Computed values

* hydroxylated α-cristobalite SiO2(101) (single silanols, 4.9 OH/nm²), band of the rock of CH3 bonded to Si (the highest in wavenumber of 3 such; 2 modes per cell) at the reacting site after the step O-H* + SiMe3(OMe) → O-SiMe2(OMe)* + CH4, slab model with a cell area of 1.6 nm²: r2SCAN+rVV10 (remark: such values missed their lab check in r2SCAN+rVV10; the product may have lower forms) harmonic wavenumber of the band's lowest mode 840 cm-1, harmonic wavenumber of the band's highest mode 868 cm-1, harmonic wavenumber (as seen by a field normal to the surface) 846 cm-1, harmonic wavenumber (as seen by a field parallel to the surface) 841 cm-1
* amorphous As2Se3, reaction As-As + HCl → As-Cl + H-As of one molecule with one As-As bond, at one 2.52 Å bond picked as typical, with the attacked As bonded to 2 Se and 1 As, and the leaving As to 2 Se and 1 As at angles of 93° and 106° to the bond: PBE0-D3(BJ) on r2SCAN+rVV10 geometries (remark: a learned potential made the glass; the highest of 4 saddles) calculated gap of the cell at Γ (at the transition state) 1.81 eV
* GdScO3 crystallized in a perovskite lattice, film orientation: (111), biaxial strain: -2%, SG: P21/c, axes: pseudocubic a ≤ b ≤ c, T: 0 K, single domain, constant strain: LDA (remark: not checked against measurements) mean static permittivity 23.6, static permittivity normal to the film 23.8, static permittivity along a 24.7, static permittivity along b 23.0, static permittivity along c 23.0
* amorphous In-Zn oxide (In:Zn = 2:1), O atom (bonded to 2 In and 2 Zn at 2.01 to 2.42 Å), defect-free, quenched sample 7: LAK on r2SCAN geometries (remark: such values missed their lab check; a learned potential made the glass) quadrupole coupling C_Q of ¹⁷O -4.18 MHz
* reaction Ni(EtCp)2(g) + 37 O3(g) → Ni(s) + 14 CO2(g) + 37 O2(g) + 9 H2O(g): ωB97M(2) with measured sublimation enthalpies (remark: the same calculation in ωB97M-V missed its lab check) reaction enthalpy at 298 K -148.17 eV
* amorphous GaZnO_x (Ga/Zn = 1/1), O atom (bonded to 1 Ga and 3 Zn; 3.20 Å from the defect) at an O vacancy (charge +2; the missing O was bonded to 2 Ga and 2 Zn; nearest metals Ga at 2.2 Å, Zn at 2.4 Å, Zn at 2.5 Å, Ga at 2.6 Å and Ga at 3.2 Å): r2SCAN (remark: not checked against measurements; a learned potential made the glass; without the cell's charged background, about 0.2 eV higher per unit of positive charge; with the core hole its sign may differ) initial-state O 1s binding-energy shift (relative to its element's mean in the defect-free film) 0.04 eV, initial-state O 1s binding-energy shift (relative to the same atom without the defect) 0.13 eV
* gas-phase protolysis Rh(EtCp)(CO)2 + HCl → RhCl(CO)2 + EtCpH, EtCpH: 1-ethylcyclopentadiene: PBE0-D3(BJ)//ωB97X-D3(BJ) (remark: the same calculation in ωB97M-V missed its lab check on activation energies; the saddle lies below the separated products) activation enthalpy at 298 K (from separated reactants, singlet path) 84.5 kJ/mol
* Si-Si bond of Si(OH)2-Si on an edge of an H-terminated ten-atom silicon cluster (a (100) surface model), oxidized by H2O2 in the presence of F⁻ in water, nonconcerted oxidation, 3 additional explicit H₂O, 1 M preformed etchant complex: PBE0-D3(BJ)/SMD//B3LYP-D4 (remark: this method missed its lab check) Gibbs energy of the reactant complex relative to the separated reactants (25 °C) -8.4 kJ/mol, Gibbs energy of the first transition state relative to the separated reactants (Si-F forms, 25 °C) 36.5 kJ/mol, Gibbs energy of the first intermediate relative to the separated reactants (adduct, 25 °C) 17.1 kJ/mol, Gibbs energy of the second transition state relative to the separated reactants (Si-Si breaks, 25 °C) 26.2 kJ/mol, Gibbs energy of the second intermediate relative to the separated reactants (with the bond broken and a new group on the center, 25 °C) 6.4 kJ/mol, Gibbs energy of the third transition state relative to the separated reactants (Si-O forms, O-O breaks and 2 H transfers, 25 °C) 54.7 kJ/mol
* a single Au adatom at a close-packed step of W(110): PBEsol (remark: the same calculation in r2SCAN+rVV10 missed its lab check on metal adatoms) adsorption energy at the step's foot, from the free atom (negative if bound) -4.512 eV
* H-passivated Si(100)-2×1 (one H on every dimer atom) after H-to-I exchange at an areal density of 1.7 nm⁻², recoil ejection of SiI from the surface, outward momentum normal to the surface imparted to the entire SiI moiety, attached via 3 Si–Si bonds with its Si lying 2.28 Å beneath the topmost atom, 1.18 nm² simulation cell, 0 K: r2SCAN molecular dynamics (remark: not checked against measurements) outward kinetic energy left to the Si once it has escaped (estimated after a recoil of 31.24 eV) 0.31 eV
* hydroxylated monoclinic HfO2(-111), with 2.3 terminal OH and 2.3 bridging OH per nm², surface O atom (bonded to 3 Hf, and to V of the adsorbate; 1.4 Å below the adsorbate-free surface's top heavy atom) beside the adsorbed product of the step O-H* + VO(OiPr)3 → O-VO(OiPr)2* + iPrOH, coverage 0.76 per nm²: r2SCAN ΔSCF on r2SCAN+rVV10 geometries (remark: its lab check passed, but had no case like this; the product may have lower forms) core-level O 1s binding energy (from the vacuum level of the adsorbate-free surface, calibrated to one measured line) 534.90 eV, core-level O 1s binding-energy shift (relative to the substrate's own line) -0.30 eV, initial-state part of the O 1s shift (relative to the substrate's own line) -0.31 eV, final-state (screening) part of the O 1s shift (relative to the substrate's own line) 0.01 eV
* second intermediate in the aqueous cleavage of the Si-O bond of Si(CH3)F2-OSiH3 (a cluster model of a low-k organosilicate) by H3PO4, 3 further explicit waters, etchant at 1 mol/L, associative path; at this point: adduct: B3LYP-D4/C-PCM Si-O distance (bond to the leaving group) 2.028 Å